Formula, Space group, Functional, DOS effective mass md* of the conduction band [m0], Effective density of states at the conduction band edge at 300 K [cm^-3], gap to the next-higher conduction band in the same spin channel [eV], Effective mass of holes [m0], mh* (DOS) [m0], Effective density of states in the valence band at 300 K [cm^-3]
Ca2Mo3O8, P63mc, r²SCAN+U, 26, 3.3e+21, 0.00, 14, 14, 1.3e+21
Cu2(SO4)3, R-3, DFT-r2SCAN, 7.8, 5.5e+20, 0.00, 7.0, 4.0, 2e+20